formula & system & method & remark & segregation energy at the preferred site with respect to the substitutional position in bulk Cu (negative = exothermic) [eV] \\
\hline
Mn impurity at the Sigma 11 (332) symmetric tilt boundary about [1-10] in fcc Cu & solute concentration at the boundary of 1 atom/1.20 nm² & DFT-r2SCAN & this method missed its lab check & -0.25 \\